An Al–Nb defect pair (Al_Hf–Nb_Hf) in monoclinic HfO₂ (No. 14) (in its lowest form at each charge) was studied in r²SCAN (remark: its two charges lie on unlike sites or axes; not checked against measurements), where its transition level above valence band (0/-1) equals 3.48 eV, its pressure coefficient of the transition level's height above the valence band (0/-1) equals 18 meV/GPa and its pressure coefficient of the transition level's depth below the conduction band (0/-1) equals -13 meV/GPa.
Within r²SCAN, O on C's site next to Ti on Si's site in 4H-SiC (P63mc) (in its lowest form at each charge) (remark: the spin is unsure; not checked against measurements) is found to have a transition level above valence band (+1/0) of 1.65 eV, a pressure coefficient of the transition level's height above the valence band (+1/0) of 14 meV/GPa and a pressure coefficient of the transition level's depth below the conduction band (+1/0) of -12 meV/GPa.